compound & symmetry & case & method & remark & result & expt. \\
\hline
bilayer of GaSe-type GaInS2 (S-Ga-In-S from the bottom) in AbbA CaaC stacking & - & site letters run upward through the stack, cations lowercase and anions uppercase & LDA & not checked against measurements & energy relative to AbbA BccB stacking 4.49 meV per unit cell; interlayer spacing between the facing atomic planes 2.918 Å; electrostatic potential step (vacuum above minus below) -726.3 mV; interlayer shear mode of rigid layers 15.7 cm-1; interlayer breathing mode of rigid layers 28.3 cm-1 & - \\
TiO2 in the rutile structure with Y on 2 of the Ti sites and 1 O site left vacant in 8 formula units & - & (110) film with in-plane lattice fixed to MoO2, most favorable arrangement found, C2 symmetry, a ≤ b in the ideal rutile frame & PBEsol & not checked against measurements; the rutile cell is partly reconstructed; an anion lies between two sites, so this means little; functionals give different space groups; for one orientation of the dopants; the film keeps a shear from its dopants' order; undoped rutile TiO2 comes out much too soft; includes local shifts around the defects & ionic polarization from formal charges 9.5 μC/cm² & - \\
non-crystalline Ga2O3 & - & Ga atom (bonded to 4 O; 3.12 Å from the defect) at interstitial H (charge +1; as a hydroxyl; nearest metals Ga at 2.5 Å, Ga at 2.5 Å, Ga at 2.7 Å, Ga at 2.9 Å and Ga at 3.1 Å) & r²SCAN & not checked against measurements; a learned potential made the glass; without the cell's charged background, about 0.2 eV higher per unit of positive charge; with the core hole its sign may differ & initial-state Ga 1s binding-energy shift (relative to its element's mean in the defect-free film) 0.15 eV; initial-state Ga 1s binding-energy shift (relative to the same atom without the defect) 0.25 eV & - \\
amorphous SiO2 with one OH group to six Si, containing one interstitial Ag atom & - & charge 0 e, most stable site in each amorphous cell, cell-averaged & r²SCAN+rVV10 on r²SCAN geometries & not checked against measurements; the glass is a bond-switching model; the glass settled further in some cells & solution energy (against bulk Ag) 2.58 eV; solution energy (against a free Ag atom) -0.59 eV & - \\
YAl3N4 & Cm & interstitial C, an ordered alloy & DD-RSH-CAM & a lower state may be missing; this method missed its lab check on levels & zero phonon line (hole capture at charge +1) 2.13 eV; relaxation energy (hole capture at charge +1) 0.99 eV; emission peak if radiative (hole capture at charge +1) 1.14 eV; emission width at 300 K (hole capture at charge +1) 0.88 eV & - \\
clean (101) facet of anatase-phase TiO2 & - & ordered monolayer of the thiol C12H10S (R-SH → RS* + H*, R = biphenyl-4-yl, H* on a surface anion), 5.17 molecules per square nanometre, with 2 in the computational cell & BEEF-vdW on rev-vdW-DF2 geometries & not checked against measurements; protons moved, so the layer isn't quite the equation's product & reaction energy per molecule (from the uncoated surface and the gas, negative if favourable) -0.09 eV & - \\
corundum (alumina) & - & pair made of substitutional gallium on the aluminum site and a native oxygen interstitial (Ga_Al–O_i), lowest-energy configuration for each charge state & HSE06 & not checked against measurements & transition level above valence band (+1/0) 1.35 eV; pressure coefficient of the transition level's height above the valence band (+1/0) -12 meV/GPa; pressure coefficient of the transition level's depth below the conduction band (+1/0) 63 meV/GPa & - \\
added carbon atom in amorphous Ta75Si25 & - & in one cell, at the highest saddle of the easiest endless path, with nearby atoms Ta 2.02, Ta 2.05, Ta 2.11, Ta 2.30, Ta 2.33 Å away & r²SCAN & a learned potential made the glass & Bader charge of C -1.71 e; rough partial volume of C 8.7 Å³; largest displacement of a host atom (one of Ta) 0.43 Å & - \\
gaseous GaCl3(SMe2) & - & name: trichloro(dimethyl sulfide)gallium & binary-encounter-Bethe (BEB) theory on G0W0 levels//ωB97X-D3(BJ) & this method missed its lab check & peak total electron-impact ionization cross section 22.4 Å² & - \\
amorphous In-Ga-Zn oxide (In:Ga:Zn = 2:3:1) & - & In atom (neighbours O at 2.09, 2.11, 2.13, 2.19 and 2.19 Å; nearest metal Zn at 3.38 Å; 2.41 Å from the defect) at an O vacancy (charge +2; the missing O was bonded to 4 In; nearest metals In at 2.2 Å, In at 2.4 Å, In at 2.6 Å, Ga at 2.7 Å and In at 2.8 Å) & LAK ΔSCF on r²SCAN geometries & not checked against measurements; a learned potential made the glass; without the cell's charged background, about 0.2 eV higher per unit of positive charge & core-level In 3d binding-energy shift (relative to its element's mean in the defect-free film) 0.46 eV & - \\
SiCl3 adsorbed on Si-terminated PtSi(011) (axes b < a < c) precovered with 5.1 Cl per nm² & - & 1.58 nm² cell & rev-vdW-DF2 & the surface itself rearranges; the layer rearranges into a higher form than its reference, and a lower one may exist & shortest bond from adsorbate Si to surface Si 2.37 Å; Cl-Si bond length within the adsorbate 2.05 Å & - \\
Zn dissolved interstitially in a-Si:H with 10% H & - & E_F = E_g/2 above the VBM & DD-PBE0 on r²SCAN geometries & not checked against measurements; a learned potential made the glass; no lower charge was tried & most stable charge state 0.00 e & - \\
cubic BAs & F-43m & Be on B's site next to a vacancy of B, in its lowest form at each charge & HSE06 & the spin is unsure; not checked against measurements & change in formation energy at a hydrostatic volume change of +1.5% (charge 0) -50 meV; change in formation energy at -1% strain under uniaxial stress along [110] in the most favourable orientation (charge 0) -128 meV; change in formation energy at +1% strain under uniaxial stress along [110] in the most favourable orientation (charge 0) -79 meV & - \\
Ge(111):Cl (1 ML Cl on the top Ge atoms) after adsorption of 0.8 O per nm² & - & reaction H2O(g) → O(surface) + H2(g), 1.25 nm² surface cell & RPBE//r²SCAN+rVV10 & r2SCAN+rVV10 missed its lab check on metals; a rebuilt layer, which a real surface needn't reach & mean reaction energy (from zero up to this coverage) 1.48 eV & - \\
Co & P63/mmc & (3-1-20) surface, unreconstructed, terrace ending in a close pair of planes, vicinal to (10-10), second lowest-energy edge termination in PBEsol, whose least coordinated atom is Co with 5 neighbours & LDA on rescaled PBEsol geometries & not checked against measurements & work function 4.65 eV & Co (hcp, P63/mmc): work function = 5 eV \\
HfO2(001) (monoclinic, aminated, 3.8 bridging NH2 + 3.8 bridging OH per nm²) & - & surface N atom (bonded to 2 H, and to C of the adsorbate; donating an H bond to O; 1.7 Å above the adsorbate-free surface's top heavy atom) beside reacted W(CO)6 (turned into C6H2NO6W (with NH2 from the slab, on Hf)), coverage 0.95 × 10¹⁴ cm⁻² & r²SCAN ΔSCF on r²SCAN+rVV10 geometries & its lab check passed, but had no case like this; the surface is metastable, as it has a lower form; other products may be lower & core-level N 1s binding energy (from the vacuum level of the adsorbate-free surface, calibrated to one measured line) 404.30 eV & - \\
4H-silicon carbide & - & rhodium interstitial (Rh_i), 4H polytype, charge +2, spin 1/2, about Cs symmetry, nucleus: Si with 4 C at 1.87 to 1.89 Å, 3.74 Å from the atom with the most spin & HSE06 & the isotropic part lacks core polarization & principal ²⁹Si hyperfine value (smallest in size) -17.0 MHz; principal ²⁹Si hyperfine value (middle in size) -17.2 MHz; principal ²⁹Si hyperfine value (largest in size) -23.4 MHz & - \\
Mo at the Σ3 (112) symmetric tilt boundary with a [1-10] tilt axis in fcc iridium & - & substitutional at Ir site, 5.52 solute atoms/nm² & PBEsol + Landauer transport & the same calculation in r2SCAN missed its lab check on pure metals' clean boundaries; the solute hardly binds there; the solute's site lies off the boundary plane; may not be converged & specific resistance added to the clean boundary's 0.2 fΩ m²; specific resistance 0.762 fΩ m²; mean electron reflection probability 60.6 %; Landauer conductance per area 0.7944 ×10¹⁵ S/m² & - \\
initially bare hexagonal La2O3(0001) surface with 2 Cl in place of each of 3.3 O per nm² & - & reaction O(surface) + 2 HCl(g) → 2 Cl(surface) + H2O(g), 1.20 nm² surface cell & RPBE//r²SCAN+rVV10 & not checked against measurements; a rebuilt layer, which a real surface needn't reach & mean reaction energy (from zero up to this coverage) -2.51 eV; mean reaction energy (from 1.7 per nm² up to this coverage) -3.21 eV & - \\
F-covered monoclinic ZrO2(-111), 18.0 F atoms/nm² & - & ligand transfer F* + NbCl5 → Cl* + NbFCl4, which hands Cl to a top Zr atom (originally bonded to 5 F and 3 O), 1.33 nm² surface cell & rev-vdW-DF2//r²SCAN+rVV10 & not checked against measurements; the starting site has a lower form; the surface is metastable, as it has a lower form & adsorption energy before reaction (negative if bound) -0.57 eV; reaction energy (from the separated reactants to the adsorbed products, before desorption) -0.10 eV; reaction energy (from the separated reactants to the separated products, in the surface's lowest form found) 0.18 eV & - \\
Ga-doped ZnTe (F-43m, 2.8×10²⁰ cm⁻³, 1.56% of Zn sites substituted) & - & neutral dopants in a periodic supercell, lattice constants fixed at the undoped r2SCAN+rVV10 values, without SOC & LAK on r²SCAN geometries & not checked against measurements & magnetic moment per dopant 1 μB; magnetic moment on Ga 0.27 μB; magnetic moment on Ga's neighbors 0.39 μB & - \\
MgZn7Se8 & F-43m & substitutional tin on the magnesium site (Sn_Mg), ordered alloy & r²SCAN with HSE06 band edges & such peaks were too low in GaN & emission peak if radiative (hole capture at charge +1) 0.87 eV & - \\
the reaction CH2C* → CHC* + H* on Al-terminated NiAl(100) & - & - & rev-vdW-DF2 & not checked against measurements & reaction energy (each species adsorbed separately) -0.05 eV & - \\
RhCl(CO) adsorbed on Rh(100) & - & - & rev-vdW-DF2 & - & shortest bond from adsorbate Rh to surface Rh 2.63 Å; shortest bond from adsorbate C to surface Rh 1.98 Å; shortest bond from adsorbate Cl to surface Rh 2.40 Å; Rh-C bond length within the adsorbate 1.97 Å; C-O bond length within the adsorbate 1.18 Å; Rh-Cl bond length within the adsorbate 2.33 Å & - \\